formula	symmetry	system	theory	remark	result
Nb$_4$VCrC$_2$N$_4$	Cm, no. 8	(100) in-plane biaxial strain of -3%	PET-OMAD-S (machine-learned potential)	-	lowest zone-center optical phonon frequency (negative if imaginary) 180.8 cm⁻¹
IrPTe	Pca21	-	HSE06	-	calculated min. direct gap 2.097 eV
RbK2P	Fm-3m	-	PBEsol+D3(BJ)-ATM	-	static dielectric constant κ 15.4
AgCd$_2$AlSe$_4$	I$\bar{4}$2m, no. 121	-	PBEsol	-	average electron effective mass 0.09 m₀
LaPt$_2$Sn	R$\bar{3}$m, no. 166	-	r2SCAN+SOC	-	average volume per atom 22.7 A^3/atom
PdIn$_2$	R$\bar{3}$m, no. 166	-	RPA@r2SCAN	doubtful: it includes the strain energy of another functional's geometry	formation energy from the elements -0.27 eV per atom
SrLuSb	I4/mmm	-	LDA	doubtful: it includes the strain energy of another functional's geometry	formation energy from the elements -0.81 eV per atom
Ti$_4$In$_2$CO	P$\bar{3}$m1, no. 164	-	PBEsol	-	density of electronic states g(E) within roughly 0.2 eV on either side of the Fermi level 0.559 states/eV per atom; G$_{Hill}$ 87.04 GPa; polycrystalline Young's modulus (Hill) 216.8 GPa; C$_{11}$ 250.5 GPa; C$_{12}$ 70.70 GPa; C$_{13}$ 97.18 GPa
CdZn$_4$Se$_4$Te	Imm2, no. 44	-	PBEsol	-	lowest zone-center optical phonon frequency (negative if imaginary) 34.88 cm⁻¹
strontium metavanadate	C2/m, no. 12	(010) in-plane biaxial strain of +1.6%	r²SCAN	-	strain perpendicular to the (010) plane -0.394 %
Nb$_2$Au$_3$	Immm, no. 71	-	LDA	doubtful: it includes the strain energy of another functional's geometry	formation energy from the elements -0.15 eV per atom
Fe$_2$Pt$_2$Ga	C2/m, no. 12	-	LDA	-	density of electronic states g(E) within roughly 0.4 eV on either side of the Fermi level 0.862 states/eV per atom; DOS spin polarization near E$_F$ -39.80 %; largest local spin magnetic moment μ$_{spin}$ 2.503 Bohr magnetons
anhydrite (calcium sulphate)	-	under uniaxial strain of +1.6% in the [100] direction	LC-ωPBE	-	calculated band gap E$_g$ 13.84 eV
HfScTi$_2$P$_2$	P4mm, no. 99	-	HSEsol	-	average volume per atom 15.8 A^3/atom
IrNiCu2	P4mm	-	PBEsol	without LO-TO splitting	ω$_{max}$(Γ) 271 cm⁻¹
BaSrAsSbO$_6$	Cm, no. 8	-	PBEsol	-	G$_{Hill}$ 52.04 GPa; polycrystalline Young's modulus (Hill) 136.6 GPa; Poisson's ratio (Voigt–Reuss–Hill average) 0.312; longitudinal sound speed in the polycrystalline material 5.506 km/s; transverse sound velocity v$_t$ of the polycrystalline aggregate 2.876 km/s